First-principles data

[r2SCAN+rVV10] C12H11NO3S2 (P21): formation energy = -0.14 eV per atom